When post-perovskite CaPtO$_3$ (temperature: 300, mass of: Pt, mass: 28.1) is calculated with Boltzmann equation in r2SCAN, with Pt's mass set to 28.1, the average lattice thermal conductivity at 300 K (BTE, r2SCAN) with the atomic mass of one element changed is 25.47 W/(m K), the largest principal value of the r2SCAN BTE lattice thermal conductivity tensor at 300 K with the mass of one element artificially altered is 40.60 W/(m K), the lowest directional κ$_L$ at 300 K (r2SCAN, phonon BTE, mass of one element altered) is 14.42 W/(m K), the lattice thermal conductivity anisotropy κ$_{max}$/κ$_{min}$ at 300 K with one element's mass changed (BTE, r2SCAN) is 2.82, the isotopically pure average lattice thermal conductivity at 300 K (r2SCAN, BTE, one element's mass changed) is 25.88 W/(m K) and the mean relative phonon linewidth at 300 K (BTE, r2SCAN, one element's mass changed) is 0.75 %.
We ran Boltzmann equation in r2SCAN, with Mg's mass set to 65.4 on trigonal MgZrN$_2$ (P3m1, trigonal) (temperature: 300, mass of: Mg, mass: 65.4) and found that its average lattice thermal conductivity at 300 K (BTE, r2SCAN) with the atomic mass of one element changed is 17.49 W/(m K), its largest principal value of the r2SCAN BTE lattice thermal conductivity tensor at 300 K with the mass of one element artificially altered is 18.71 W/(m K), its lowest directional κ$_L$ at 300 K (r2SCAN, phonon BTE, mass of one element altered) is 15.04 W/(m K), its lattice thermal conductivity anisotropy κ$_{max}$/κ$_{min}$ at 300 K with one element's mass changed (BTE, r2SCAN) is 1.24, its isotopically pure average lattice thermal conductivity at 300 K (r2SCAN, BTE, one element's mass changed) is 18.38 W/(m K) and its mean relative phonon linewidth at 300 K (BTE, r2SCAN, one element's mass changed) is 1.58 %.
We ran Boltzmann equation in r2SCAN, with In's mass set to 24 on orthorhombic LiMgInO$_3$ (Imm2, orthorhombic) (temperature: 300, mass of: In, mass: 24.0) and found that its average lattice thermal conductivity at 300 K (BTE, r2SCAN) with the atomic mass of one element changed is 9.67 W/(m K), its largest principal value of the r2SCAN BTE lattice thermal conductivity tensor at 300 K with the mass of one element artificially altered is 10.89 W/(m K), its lowest directional κ$_L$ at 300 K (r2SCAN, phonon BTE, mass of one element altered) is 7.55 W/(m K), its lattice thermal conductivity anisotropy κ$_{max}$/κ$_{min}$ at 300 K with one element's mass changed (BTE, r2SCAN) is 1.44, its isotopically pure average lattice thermal conductivity at 300 K (r2SCAN, BTE, one element's mass changed) is 9.75 W/(m K) and its mean relative phonon linewidth at 300 K (BTE, r2SCAN, one element's mass changed) is 3.56 %.
We ran Boltzmann equation in r2SCAN, with C's mass set to 3 on Y2CTe (R-3m) (temperature: 300, mass of: C, mass: 3.0) (remark: without scattering by electrons; metallic, and in good metals electrons carry most of the heat; the lattice part leaves out scattering by electrons, so may be too high) and found that its average lattice thermal conductivity at 300 K (BTE, r2SCAN) with the atomic mass of one element changed is 8.05 W/(m K), its largest principal value of the r2SCAN BTE lattice thermal conductivity tensor at 300 K with the mass of one element artificially altered is 9.35 W/(m K), its lowest directional κ$_L$ at 300 K (r2SCAN, phonon BTE, mass of one element altered) is 7.40 W/(m K), its lattice thermal conductivity anisotropy κ$_{max}$/κ$_{min}$ at 300 K with one element's mass changed (BTE, r2SCAN) is 1.26, its isotopically pure average lattice thermal conductivity at 300 K (r2SCAN, BTE, one element's mass changed) is 8.26 W/(m K) and its κ$_{ph}$,a (300 K, r2SCAN BTE, modified mass for one atomic species) is 7.40 W/(m K).
When KDyCdTe3 (Cmcm) (temperature: 300, mass of: K, mass: 132.9) is calculated with Boltzmann equation in r2SCAN+rVV10, with K's mass set to 132.9, the average lattice thermal conductivity at 300 K (BTE, r2SCAN) with the atomic mass of one element changed is 0.73 W/(m K), the largest principal value of the r2SCAN BTE lattice thermal conductivity tensor at 300 K with the mass of one element artificially altered is 1.20 W/(m K), the lowest directional κ$_L$ at 300 K (r2SCAN, phonon BTE, mass of one element altered) is 0.37 W/(m K), the lattice thermal conductivity anisotropy κ$_{max}$/κ$_{min}$ at 300 K with one element's mass changed (BTE, r2SCAN) is 3.26, the isotopically pure average lattice thermal conductivity at 300 K (r2SCAN, BTE, one element's mass changed) is 0.73 W/(m K) and the mean relative phonon linewidth at 300 K (BTE, r2SCAN, one element's mass changed) is 3.00 %.
We ran Boltzmann equation in r2SCAN, with S's mass set to 19 on rhombohedral ZnGaPS (R3m, rhombohedral) (temperature: 300, mass of: S, mass: 19.0) and found that its average lattice thermal conductivity at 300 K (BTE, r2SCAN) with the atomic mass of one element changed is 33.54 W/(m K), its largest principal value of the r2SCAN BTE lattice thermal conductivity tensor at 300 K with the mass of one element artificially altered is 34.10 W/(m K), its lowest directional κ$_L$ at 300 K (r2SCAN, phonon BTE, mass of one element altered) is 32.41 W/(m K), its lattice thermal conductivity anisotropy κ$_{max}$/κ$_{min}$ at 300 K with one element's mass changed (BTE, r2SCAN) is 1.05, its isotopically pure average lattice thermal conductivity at 300 K (r2SCAN, BTE, one element's mass changed) is 36.32 W/(m K) and its mean relative phonon linewidth at 300 K (BTE, r2SCAN, one element's mass changed) is 0.60 %.
We ran Boltzmann equation in r2SCAN, with Ta's mass set to 91.2 on zircon-type TaBO$_4$ (temperature: 300, mass of: Ta, mass: 91.2) and found that its average lattice thermal conductivity at 300 K (BTE, r2SCAN) with the atomic mass of one element changed is 47.43 W/(m K), its largest principal value of the r2SCAN BTE lattice thermal conductivity tensor at 300 K with the mass of one element artificially altered is 55.38 W/(m K), its lowest directional κ$_L$ at 300 K (r2SCAN, phonon BTE, mass of one element altered) is 43.45 W/(m K), its lattice thermal conductivity anisotropy κ$_{max}$/κ$_{min}$ at 300 K with one element's mass changed (BTE, r2SCAN) is 1.27, its isotopically pure average lattice thermal conductivity at 300 K (r2SCAN, BTE, one element's mass changed) is 47.64 W/(m K) and its mean relative phonon linewidth at 300 K (BTE, r2SCAN, one element's mass changed) is 0.59 %.
We ran Boltzmann equation in r2SCAN, with Mg's mass set to 65.4 on tetragonal Mg$_2$CdZnO$_4$ (I$\bar{4}$2m, tetragonal) (temperature: 300, mass of: Mg, mass: 65.4) and found that its average lattice thermal conductivity at 300 K (BTE, r2SCAN) with the atomic mass of one element changed is 19.86 W/(m K), its largest principal value of the r2SCAN BTE lattice thermal conductivity tensor at 300 K with the mass of one element artificially altered is 21.57 W/(m K), its lowest directional κ$_L$ at 300 K (r2SCAN, phonon BTE, mass of one element altered) is 16.43 W/(m K), its lattice thermal conductivity anisotropy κ$_{max}$/κ$_{min}$ at 300 K with one element's mass changed (BTE, r2SCAN) is 1.31, its isotopically pure average lattice thermal conductivity at 300 K (r2SCAN, BTE, one element's mass changed) is 21.52 W/(m K) and its mean relative phonon linewidth at 300 K (BTE, r2SCAN, one element's mass changed) is 0.70 %.
We ran Boltzmann equation in r2SCAN, with Sr's mass set to 40.1 on SrCaP2 (P-62m) (temperature: 300, grain: 20, mass of: Sr, mass: 40.1) and found that its average lattice thermal conductivity at 300 K (BTE, r2SCAN) with the atomic mass of one element changed is 4.35 W/(m K), its largest principal value of the r2SCAN BTE lattice thermal conductivity tensor at 300 K with the mass of one element artificially altered is 4.40 W/(m K), its lowest directional κ$_L$ at 300 K (r2SCAN, phonon BTE, mass of one element altered) is 4.25 W/(m K), its lattice thermal conductivity anisotropy κ$_{max}$/κ$_{min}$ at 300 K with one element's mass changed (BTE, r2SCAN) is 1.03, its isotopically pure average lattice thermal conductivity at 300 K (r2SCAN, BTE, one element's mass changed) is 4.38 W/(m K) and its mean relative phonon linewidth at 300 K (BTE, r2SCAN, one element's mass changed) is 1.60 %.
We ran Boltzmann equation in r2SCAN, with Zn's mass set to 24.3 on LiNbO3-type ZnSnO$_3$ (R3c, rhombohedral) (temperature: 300, mass of: Zn, mass: 24.3) and found that its average lattice thermal conductivity at 300 K (BTE, r2SCAN) with the atomic mass of one element changed is 9.62 W/(m K), its largest principal value of the r2SCAN BTE lattice thermal conductivity tensor at 300 K with the mass of one element artificially altered is 10.41 W/(m K), its lowest directional κ$_L$ at 300 K (r2SCAN, phonon BTE, mass of one element altered) is 9.22 W/(m K), its lattice thermal conductivity anisotropy κ$_{max}$/κ$_{min}$ at 300 K with one element's mass changed (BTE, r2SCAN) is 1.13, its isotopically pure average lattice thermal conductivity at 300 K (r2SCAN, BTE, one element's mass changed) is 9.73 W/(m K) and its mean relative phonon linewidth at 300 K (BTE, r2SCAN, one element's mass changed) is 1.90 %.
When rhombohedral CdGaSbTe (R3m, rhombohedral) (temperature: 300, grain: 20, mass of: Cd, mass: 200.6) is calculated with Boltzmann equation in r2SCAN, with Cd's mass set to 200.6, the average lattice thermal conductivity at 300 K (BTE, r2SCAN) with the atomic mass of one element changed is 6.21 W/(m K), the largest principal value of the r2SCAN BTE lattice thermal conductivity tensor at 300 K with the mass of one element artificially altered is 6.87 W/(m K), the lowest directional κ$_L$ at 300 K (r2SCAN, phonon BTE, mass of one element altered) is 4.89 W/(m K), the lattice thermal conductivity anisotropy κ$_{max}$/κ$_{min}$ at 300 K with one element's mass changed (BTE, r2SCAN) is 1.41, the isotopically pure average lattice thermal conductivity at 300 K (r2SCAN, BTE, one element's mass changed) is 6.33 W/(m K) and the mean relative phonon linewidth at 300 K (BTE, r2SCAN, one element's mass changed) is 1.45 %.
We ran Boltzmann equation in r2SCAN, with Cs's mass set to 39.1 on CsCu2TaSe4 (Ama2) (temperature: 300, mass of: Cs, mass: 39.1) and found that its average lattice thermal conductivity at 300 K (BTE, r2SCAN) with the atomic mass of one element changed is 0.80 W/(m K), its largest principal value of the r2SCAN BTE lattice thermal conductivity tensor at 300 K with the mass of one element artificially altered is 1.48 W/(m K), its lowest directional κ$_L$ at 300 K (r2SCAN, phonon BTE, mass of one element altered) is 0.26 W/(m K), its lattice thermal conductivity anisotropy κ$_{max}$/κ$_{min}$ at 300 K with one element's mass changed (BTE, r2SCAN) is 5.64, its isotopically pure average lattice thermal conductivity at 300 K (r2SCAN, BTE, one element's mass changed) is 0.81 W/(m K) and its mean relative phonon linewidth at 300 K (BTE, r2SCAN, one element's mass changed) is 2.99 %.